DFT results

compound  case  functional  remark  Hf 4f7/2 binding energy (referenced to the vacuum level of the adsorbate-free surface, calibrated to one measured line) [eV]
hydroxylated monoclinic HfO2(-111), with 2.3 terminal OH and 2.3 bridging OH per nm²  surface Hf atom (bonded to 7 O; 1.5 Å below the adsorbate-free surface's top heavy atom) beside the adsorbed product of the step O-H* + SiMe3(NMe2) → O-SiMe3* + HNMe2, coverage 0.76 per nm²  PBEsol ΔSCF on r²SCAN+rVV10 geometries  its lab check passed, but had no case like this; its calibration, in a metal, may not carry over; the product may have lower forms; less sure for a transition metal in a compound  21.28